DFT results

According to PBE0-D3(BJ)/SMD//B3LYP-D4, the aqueous cleavage of the Si-O bond of Si(OSiH3)(OH)2-OSiH3 (a cluster model of SiO2) by water (helped by acetic acid) (with 3 extra explicit water molecules and 1 M etchant, via an associative route) (remark: this method missed its lab check; in ωB97M-V/SMD it lies below a neighboring minimum, so is no barrier from that side) has a ΔG of TS2 vs. separated reactants (H transfer, 25 °C) of 71.1 kJ mol⁻¹, a G_rel of the 3rd TS (H transfer, T = 25 °C, zero at separated reactants) of 70.0 kJ mol⁻¹ and a relative Gibbs energy of TS4 (Si-O bond breaking, 25 °C, separated reactants set to zero) of 76.6 kJ mol⁻¹.
According to ωB97M-V/SMD//B3LYP-D4, H2PO4⁻-mediated hydrolysis of the Si–O linkage in the SiO2 model compound Si(OH)2F-OSi(OH)3 under aqueous conditions (with 3 extra explicit water molecules and 1 M etchant, via an associative route) (remark: this method missed its lab check; in ωB97M-V/SMD it lies below a neighboring minimum, so is no barrier from that side) has a free energy of the second transition state (2 hydrogen transfers) with respect to the isolated reactants at 25 °C of 20.8 kJ mol⁻¹ and a relative Gibbs energy of TS4 (Si-O bond breaking, 25 °C, separated reactants set to zero) of 36.1 kJ mol⁻¹.
At the ωB97M-V/C-PCM//B3LYP-D4 level, the cleavage of the Si–N bond of Si(OH)2-NH in cyclic Si(OH)2NH(SiH2NH)3, a cluster model for silicon nitride, by aqueous OH⁻ (with 3 extra explicit water molecules and 1 M etchant, via an associative route) (remark: this method missed its lab check; in ωB97M-V/SMD it lies below a neighboring minimum, so is no barrier from that side) shows a ΔG of TS2 vs. separated reactants (H transfer, 25 °C) of 46.5 kJ mol⁻¹ and a ΔG‡(TS3) relative to separated reactants (Si–N scission + 2 H transfers, 25 °C) of 57.2 kJ mol⁻¹.
At the PBE0-D3(BJ)/SMD//B3LYP-D4 level, the aqueous MoO2(OH)-OMoO2OH + H2O2 reaction (Mo–O cleaved, etchant O–O bond preserved, MoO3 cluster model) (3 additional explicit H₂O, etchant at 1 mol L⁻¹, path starting with binding of the new group at the metal center) (remark: this method missed its lab check; in ωB97M-V/SMD it lies below a neighboring minimum, so is no barrier from that side; includes the metal's uptake of water; the metal may hold too few waters; forms with a further bridge, which can be much lower, were left out) shows a ΔG of TS2 vs. separated reactants (H transfer, 25 °C) of 19.5 kJ mol⁻¹.
At the PBE0-D3(BJ)/SMD//B3LYP-D4 level, the aqueous cleavage of the Si-O bond of SiH3-OH by F⁻ (3 further explicit waters, etchant at 1 mol/L, associative path) (remark: this method missed its lab check; no saddle was found, so a constrained structure stands in for it) shows a ΔG_TS2 (Si-O breaking + H transfer, T = 25 °C, relative to the free reactants) of 80.8 kJ mol⁻¹.
According to ωB97M-V/SMD//B3LYP-D4, the cleavage of the Si–Ge bond by HF in water for the SiH(SiH3)2-GeH3 cluster model of SiGe (with 3 extra explicit water molecules and 1 M etchant, via an associative route) (remark: this method missed its lab check; no saddle was found, so a constrained structure stands in for it; in ωB97M-V/SMD it lies below a neighboring minimum, so is no barrier from that side) has a relative free energy of TS2 at 25 °C (Si-Ge cleavage, separated reactants taken as zero) of 102.8 kJ mol⁻¹.
According to ωB97M-V/SMD//B3LYP-D4, the aqueous cleavage of the Ge-O bond of Ge(OH)3-OH by F⁻ (3 further explicit waters, etchant at 1 mol/L, associative path) (remark: this method missed its lab check; in ωB97M-V/SMD it lies below a neighboring minimum, so is no barrier from that side) has a free energy of the second transition state (2 hydrogen transfers) with respect to the isolated reactants at 25 °C of 65.6 kJ mol⁻¹.
According to ωB97M-V/C-PCM//B3LYP-D4, the aqueous cleavage of the Si-N bond of SiCl(OH)2-NHSiH3 (a cluster model of nitride with leftover Cl) by water (model with 3 extra explicit waters, reacting associatively in pure water) (remark: this method missed its lab check; in ωB97M-V/SMD it lies below a neighboring minimum, so is no barrier from that side) has a ΔG of TS2 vs. separated reactants (H transfer, 25 °C) of 54.7 kJ mol⁻¹ and a G_rel of the 3rd TS (H transfer, T = 25 °C, zero at separated reactants) of 55.9 kJ mol⁻¹.
At the ωB97M-V/C-PCM//B3LYP-D4 level, the aqueous cleavage of the Si-N bond of Si(OH)2F-NHSiH3 (a cluster model of silicon nitride) by water (3 further explicit waters, in pure water, associative path) (remark: this method missed its lab check; in ωB97M-V/SMD it lies below a neighboring minimum, so is no barrier from that side) shows a ΔG of TS2 vs. separated reactants (H transfer, 25 °C) of 48.5 kJ mol⁻¹.
According to ωB97M-V/SMD//B3LYP-D4, acid hydrolysis of the Si–N bond in the silicon nitride cluster model Si(NH2)(OH)2-NHSiH3 by H3O⁺ in aqueous solution (with 3 extra explicit water molecules and 1 M etchant, via an associative route) (remark: this method missed its lab check; in ωB97M-V/SMD it lies below a neighboring minimum, so is no barrier from that side) has a ΔG of TS2 vs. separated reactants (H transfer, 25 °C) of -4.1 kJ mol⁻¹.
According to PBE0-D3(BJ)/SMD//B3LYP-D4, the aqueous cleavage of the Si-O bond of Si(OH)-O at a corner of the cage Si4O6, whose other corners bear H (a cluster model of SiO2) by HF (with 3 extra explicit water molecules and 1 M etchant, via an associative route) (remark: this method missed its lab check; in ωB97M-V/SMD it lies below a neighboring minimum, so is no barrier from that side) has a ΔG_TS2 (Si-O breaking + H transfer, T = 25 °C, relative to the free reactants) of 22.5 kJ mol⁻¹.
At the ωB97M-V/C-PCM//B3LYP-D4 level, the aqueous-phase hydrolysis of the In-P linkage by water in the In(OH)2(H2O)-PH2 cluster representing InP (hydrolysis in pure H₂O, 3 explicit waters in addition to the reactants) (remark: this method missed its lab check; no saddle was found, so a constrained structure stands in for it; includes the metal's uptake of water; the metal may hold too few waters) shows a relative free energy of TS2 at 25 °C (In-P cleavage, separated reactants taken as zero) of 109.5 kJ mol⁻¹.
At the LC-ωPBE-D3(BJ)/SMD//B3LYP-D4 level, the aqueous cleavage of the Si-Si bond of Si(OH)-Si at a corner of a ten-atom cage cut from silicon and capped with H, as on a (111) face (a cluster model of silicon) by F⁻ (3 further explicit waters, etchant at 1 mol/L, associative path) (remark: this method missed its lab check; no saddle was found, so a constrained structure stands in for it) shows a relative Gibbs energy of TS2 (Si-Si cleavage, 25 °C, separated reactants = 0) of 86.1 kJ mol⁻¹.
At the ωB97M-V/SMD//B3LYP-D4 level, acid hydrolysis of the Ga–As bond in the GaAs cluster model GaCl2(H2O)-AsH2 by aqueous H3O⁺ (extra explicit H2O: 3, etchant: 1 mol/L, reaction type: hydrolysis) (remark: this method missed its lab check; in ωB97M-V/SMD it lies below a neighboring minimum, so is no barrier from that side; includes the metal's uptake of water; the metal may hold too few waters) shows a relative free energy of TS2 at 25 °C (Ga-As cleavage, separated reactants taken as zero) of 27.6 kJ mol⁻¹.
According to ωB97M-V/SMD//B3LYP-D4, the aqueous oxidation of the In-N bond of InCl2(H2O)-NH2 (a cluster model of InN) by H2O2 (3 further explicit waters, etchant at 1 mol/L, multistep oxidation) (remark: this method missed its lab check; probably too high, as this functional overestimates saddles with a long O-O bond; includes the metal's uptake of water; the metal may hold too few waters) has a Gibbs energy of the second transition state relative to the separated reactants (In-O forms, N-O forms, In-N breaks and O-O breaks, 25 °C) of 132.7 kJ/mol.
At the r2SCAN-D4/SMD//B3LYP-D4 level, the aqueous cleavage of the Si-O bond of Si(OSi(OH)3)2(OH)-OSi(OH)3 (a cluster model of SiO2) by HF (with 3 extra explicit water molecules and 1 M etchant, via an associative route) (remark: this method missed its lab check; in ωB97M-V/SMD it lies below a neighboring minimum, so is no barrier from that side) shows a ΔG_TS2 (Si-O breaking + H transfer, T = 25 °C, relative to the free reactants) of 41.2 kJ mol⁻¹.